- Ba2CoSi2O7 [P-421m], (101) surface, ending in O (out of SiO3) over Ba, SiO2 (out of SiO3) and Co: r2SCAN+U filled surface-state level above E_v 0.10 eV, empty surface state depth below E_C 0.70 eV, direction-averaged surface stress (tensile positive) 0.2 N/m